| crystal | system | functional | remark | result |
|---|---|---|---|---|
| cyclo[C(C)CCHCHCHCH](ads) → CCHCHCHCHCC(ads) on Ru(10-15) | - | RPBE//rev-vdW-DF2 | not checked against measurements | ΔE_rxn (species adsorbed separately) 0.01 eV |
| pristine Mo(110) | reaction BuPO3H2 → C4H10O3P* + H* (by C-H scission; BuPO3H2 = butylphosphonic acid), lateral cell area: 1.12 nm² | rev-vdW-DF2//r²SCAN+rVV10 | not checked against measurements | ΔEr for forming the adsorbed products from the non-interacting reactants, with the surface annealed -2.19 eV |